amorphous SiO₂ with an amorphous Hf₀.₅Zr₀.₅O₂ overlayer, Zr atom (bonded to 5 O at 1.94 to 2.16 Å; 2.0 Å from the defect's centre; 1.3 Å into the amorphous Hf0.5Zr0.5O2 from the interface) at an O vacancy (charge +2; 0.3 Å into the amorphous Hf0.5Zr0.5O2 from the interface) in a stack
functional: HSE06 ΔSCF
remark: atoms' shifts narrowly missed their lab check; one small model of the interface; includes a wider rearrangement of the stack; atoms move off their sites
core-level Zr 3d binding-energy shift (relative to the mean line inside the amorphous Hf0.5Zr0.5O2 without the defect): 0.95 eV

monoclinic ZrO2 (space group P21/c), Hf on Zr's site next to interstitial H, charge -1, atom: Zr with 1 H at 2.00 Å and 7 O at 2.07 to 2.36 Å, 2.0 Å from the defect
functional: PBEsol ΔSCF on r2SCAN geometries
remark: such values missed their lab check, which had only other elements
core-level Zr 3d binding-energy shift (relative to the perfect crystal): -0.52 eV